Compound; Symmetry; Case; Functional; Remark; Result
WSn2S3Se3; P3m1; -; rev-vdW-DF2; -; energy of formation -0.36 eV/atom
cubic AlB3As4; P-43m, no. 215; -; rSCAN; -; mean electron mass 0.23 m_e
rhombohedral Ga2CS; R3m, no. 160; +2% [0001] uniaxial strain; WC; -; theoretical band gap 0.85 eV
trigonal Mg4S2SeTe; P3m1, no. 156; -; PBEsol; -; energy of formation -1.18 eV/atom
tetragonal ordered PbSn0.5Ge0.5; P-4m2, no. 115; -; LDA; -; volume 34.3 Å³/atom
tetragonal Al2InAs3; I-4m2, no. 119; -; PBE; -; theoretical band gap 1.07 eV
monoclinic ordered PbGe0.5Si2.5; Cm, no. 8; -; MACE-MPA-0 (machine-learned potential); -; volume 25.3 Å³/atom
Zn2HgSeTe2; I-4m2; -; r2SCAN; -; theoretical band gap 0.68 eV
tetragonal NbH; I4/mmm, no. 139; (001)-plane biaxial strain: -0.75%; r2SCAN; -; strain normal to the (001) plane 0.823 %
ordered Hf0.6Zr0.4S2; -; sheet, uniaxial Δa/a0 = +0.5%, with a the shortest lattice vector; RPBE; doubtful; mean electron mass 0.53 m_e
tetragonal SnRuBa2O6; P4/mmm, no. 123; -; r2SCAN; doubtful; net moment 0.20 μB/atom
β-Sn3N4; P63/m; -; MACE-MPA-0 (machine-learned potential); -; lowest optical phonon at the zone centre (negative if imaginary) -47.71 cm⁻¹